DFT results

According to r2SCAN+D4, NbOF3 (space group Imm2) has a formation energy per atom of -3.2 eV atom⁻¹. According to r2SCAN+rVV10, Ba2ZnPb (space group Fm-3m) has a formation energy per atom of -0.5 eV atom⁻¹. At the r²SCAN level, VCoB8 (space group Fdd2) shows a formation energy per atom of -0.2 eV atom⁻¹. At the HSE level, BaNb₂O₆ (space group Pbam) shows a formation energy per atom of -3.0 eV atom⁻¹. According to r²SCAN, LiW₂BO₈ (space group P2₁) has a formation energy per atom of -2.3 eV atom⁻¹. At the GGA-PBE level, TiIrP (space group Pnma) shows a formation energy per atom of -1.1 eV atom⁻¹. According to r²SCAN, CuBe2F6 (space group C2/m) has a formation energy per atom of -2.9 eV atom⁻¹. According to r2SCAN+rVV10, Sc2CF2 (space group P-3m1) has a formation energy per atom of -2.7 eV atom⁻¹.